DFT-PBE gives the (001) face of tetragonal lanthanum niobate (5.9 Å slab) an ionization potential of 6.82 eV.
DFT-PBE gives the (010) face of Si2CGe [Cm, No. 8] (3.4 Å slab) an ionization potential of 4.85 eV.
DFT-PBEsol gives the (100) face of α-arsenic telluride (13.9 Å slab) an ionization potential of 4.86 eV.
DFT-r2SCAN predicts that a (11-20) thin film of InBP2 (~7 Å thick, indexed on the ordered crystal's axes) has an ionization potential of 5.01 eV.